First-principles data

When Si2WZr3 in Fmm2 is calculated with PET-OMAD-S (machine-learned potential), the lowest optical phonon at the zone centre (negative if imaginary) is 106.6 cm⁻¹.
We ran r2SCAN+D4 on GaInSSe in R3m and found that its mean electron effective mass is 0.17 electron masses.
We ran PBEsol on RbNaMg2As2 in P4mm and found that its formation energy is -0.62 eV per atom.
We ran LDA on BaCa2O6Se in R-3 and found that its computed band gap is 2.52 eV.
When Co2MgNi2Sc in Imm2 is calculated with vdW-DF2 (remark: doubtful: it includes the strain energy of another functional's geometry), the energy of mixing from MgScNi4 and MgScCo4 in the F-43m structure is 15.52 meV/atom.
We ran PBEsol on Al3NP2 in P-4m2 (remark: doubtful) and found that its lattice thermal conductivity along the c axis at 300 K is 16.11 W/(m K).
We ran PET-MAD-S 1.6 (machine-learned potential) on As2O6Ra in P-31m and found that its shear modulus (Hill average) is 54.69 GPa, its Young's modulus (Hill average) is 140.0 GPa, its elastic constant C11 is 225.2 GPa, its elastic constant C12 is 80.46 GPa, its elastic constant C13 is 60.94 GPa and its elastic constant C33 is 136.6 GPa.
When Cl5Cs2ISn2 in Amm2 ((001) in-plane biaxial strain of +1%) is calculated with MACE-MPA-0 (machine-learned potential), the lowest optical phonon at the zone centre (negative if imaginary) is -96.42 cm⁻¹.
We ran mBEEF on BaInMgPt2 in F222 and found that its density of states within about 0.4 eV of the Fermi level is 0.476 states/eV per atom.
When C2N2Nb3Ti in Pmm2 is calculated with PBEsol, the bulk modulus is 309 GPa.
When AuSb in Fm-3m is calculated with PBEsol (remark: doubtful: two programs disagree under PBEsol), the electron-phonon coupling constant λ is 0.807.
We ran LDA on Ag2Au3Ni3 in Fmm2 (remark: doubtful) and found that its density of states within about 0.4 eV of the Fermi level is 1.281 states/eV per atom, its spin polarisation near the Fermi level is -16.86 % and its largest spin moment on one atom is 0.185 μB.